Calculated properties

Within PBEsol on rescaled r2SCAN geometries, the bound P–vacancy pair, with the vacancy on the Ru site, in ruthenium aluminide (RuAl) (space group Pm-3m, no. 221) (remark: not checked against measurements) is found to have a log10 of the vacancy concentration per host atom required to trap 50% of the P at 100 °C of -67.4, a log10 of the vacancy concentration per host atom required to trap 50% of the P at 400 °C of -38.0 and a log10 of the vacancy concentration per host atom required to trap 50% of the P at 800 °C of -24.4.
Within r2SCAN, the bound P–vacancy pair, with the vacancy on the Cu site, in copper dialuminide (CuAl2) (space group I4/mcm, no. 140) (remark: not checked against measurements) is found to have a log10 of the vacancy concentration per host atom required to trap 50% of the P at 100 °C of -17.3, a log10 of the vacancy concentration per host atom required to trap 50% of the P at 400 °C of -9.8 and a log10 of the vacancy concentration per host atom required to trap 50% of the P at 800 °C of -6.3.